According to r²SCAN+rVV10, the reaction Zr(OH)3* + F* → Zr vacancy + ZrF(OH)3(g) at a top Zr atom (originally bonded to 6 F) on ZrF₄(100) in the β phase (periodic surface cell, 1.54 nm² in area) (remark: not checked against measurements) has an energy required for desorption of the etch product of 4.17 eV.